Calculated properties

hexagonal SnSc₂N (P6₃/mmc, hexagonal) by r2SCAN → net magnetic moment μ 0.00 μB/atom
Mg3Se4 (P-3m1) by r2SCAN+rVV10 → net magnetic moment μ 0.00 μB/atom
orthorhombic CsGeBi (C222₁, orthorhombic) by r2SCANh → net magnetic moment μ 0.00 μB/atom
monoclinic TiAlYBaO₆ (Cm, monoclinic) by r2SCAN → net magnetic moment μ 0.00 μB/atom
Cs3InAs2 (Pbca) by r2SCAN+rVV10 → net magnetic moment μ 0.00 μB/atom
Ag2SeO3 (P21/c) by r2SCAN+rVV10 → net magnetic moment μ 0.00 μB/atom
orthorhombic CuPO₃ (P2₁2₁2₁, orthorhombic) by r2SCAN → net magnetic moment μ 0.00 μB/atom
tetragonal AcOI (P4/nmm, tetragonal) by r2SCAN+rVV10 → net magnetic moment μ 0.00 μB/atom